compound; space group; system; theory; remark; result
trigonal scandium aluminum nitride (ScAl5N5); P3m1; -; r²SCAN; -; "width of the spectral range with hyperbolic behavior 0.00 eV; chroma 8; L* 48; color coordinate a* -8; b* 1; lowest of the three principal plasma energies 0.00 eV"
tetragonal hafnium rhenium boride (Hf2ReB2); P4/mbm; -; a learned potential, on a structure that the potential relaxed and DFT didn't; -; "mean atomic volume of the structure optimised with a machine-learned potential and not with DFT 12.96 Å³/atom; formation energy from a machine-learning potential on its own relaxed structure without DFT relaxation -0.800 eV/atom; ΔE_MLIP vs. competing phases (MLIP-relaxed, not DFT-relaxed) -20 meV per atom"
Zn2SiO4; I-42d; temperature: 300; Boltzmann equation in r²SCAN; -; "average lattice thermal conductivity at 300 K from the Boltzmann transport equation with r2SCAN 10.45 W m-1 K-1; lattice thermal conductivity along the least conductive direction at 300 K (BTE, r2SCAN) 10.22 W m-1 K-1; lattice thermal conductivity anisotropy ratio κ_max/κ_min at 300 K (BTE, r2SCAN) 1.07; mean relative phonon linewidth at 300 K (BTE, r2SCAN) 1.31 %; relative coherence contribution to the lattice thermal conductivity at 300 K (BTE, r2SCAN) 2.51 %"
rhombohedral ordered ZnIn0.75Al0.25PTe; R3m; (10-17)-oriented surface; r²SCAN; may be polar; surface formation energy 0.65 J/m^2